Calculated properties

According to harmonic transition-state theory on RPBE//rev-vdW-DF2, the reaction RuCp2* → Ru(Cp)* + (Cp)* on Ru(0001) precovered with 10.1 H per nm² (1.59 nm² cell) (remark: the search may have missed a lower arrangement of the layer; DFT didn't follow the whole path; may be too fast, as any rise to the separated fragments isn't counted; the reactant is unbound in this method, so this means little) has a lg(k_fwd/s⁻¹) at 200 °C of -4.0, a lg(k_fwd/s⁻¹) at 300 °C of -1.1 and a lg(k_fwd/s⁻¹) at 400 °C of 0.9. At the harmonic transition-state theory on rev-vdW-DF2 level, the reaction Mo(N(CH3)2)* + H* → Mo* + HN(CH3)2* on Mo(111) (remark: this method missed its lab check on barriers; a lower minimum lies just before the saddle) shows a log₁₀(k1/s⁻¹), forward step, per site with θ = 1 for each adsorbed reactant, T = 200 °C of -3.0, a log₁₀(k1/s⁻¹), forward step, per site with θ = 1 for each adsorbed reactant, T = 300 °C of -0.1 and a log₁₀(k1/s⁻¹), forward step, per site with θ = 1 for each adsorbed reactant, T = 400 °C of 2.0. At the harmonic transition-state theory on optB88-vdW//rev-vdW-DF2 level, Rh(C₂H₄)_ads → Rh_ads + C₂H₄_ads on rhodium (211) (remark: the same calculation in rev-vdW-DF2 missed its lab check on barriers; the saddle is mainly another motion than the bond's breaking) shows a lg(k_fwd/s⁻¹) at 200 °C of 7.3, a lg(k_fwd/s⁻¹) at 300 °C of 8.2, a lg(k_fwd/s⁻¹) at 400 °C of 8.8 and a log10(k_rev/s⁻¹) at 300 °C, per site at unit coverages of 8.4. At the harmonic transition-state theory on rev-vdW-DF2 level, the reaction MoI4* + Si* → MoI3* + SiI* on Si-terminated tetragonal MoSi2(112) (remark: this method missed its lab check on barriers; a lower path, on which other bonds change too, may exist) shows a log₁₀(k1/s⁻¹), forward step, per site with θ = 1 for each adsorbed reactant, T = 200 °C of 2.7, a log₁₀(k1/s⁻¹), forward step, per site with θ = 1 for each adsorbed reactant, T = 300 °C of 4.4 and a log₁₀(k1/s⁻¹), forward step, per site with θ = 1 for each adsorbed reactant, T = 400 °C of 5.6. According to harmonic transition-state theory on optB88-vdW//rev-vdW-DF2, the reaction cyclo[C(CH3)CH2CH2CH2CH]* → cyclo[C(CH3)CH2CH2CHCH]* + H* on Ir(111) (remark: the same calculation in rev-vdW-DF2 missed its lab check on barriers) has a lg(k_fwd/s⁻¹) at 200 °C of 8.3, a lg(k_fwd/s⁻¹) at 300 °C of 9.2, a lg(k_fwd/s⁻¹) at 400 °C of 9.8, a log10(k_rev/s⁻¹) at 300 °C, per site at unit coverages of 5.7 and a log10 of the reaction probability per incident gas molecule at 300 °C of 0.0.